Computed values

TlF (space group Fm3̄m, no. 225), (311) slab | r2SCAN+rVV10 (remark: perhaps lowered by a distortion) | surface energy: 0.2 J/m²
AgZn₃ (space group P6̄m2, no. 187), (101̄1) slab | r²SCAN | surface energy: 0.9 J/m²
CaLa3Rh4O14 (space group Pmna), (011) surface | r²SCAN | surface energy: 1.1 J/m²
BaAl₃ (space group Cmcm, no. 63), (131) slab | r²SCAN | surface energy: 0.8 J/m²
Ag₂PdO₃ (space group Cm, no. 8), (010) slab | r²SCAN (remark: may be polar) | surface energy: 0.8 J/m²
WMo6 (space group R-3m), (0001) surface | r2SCAN+D4 | surface energy: 3.6 J/m²
V₂Ru₄ZnSn (space group P4/mmm, no. 123), (111) slab | r²SCAN | surface energy: 2.5 J/m²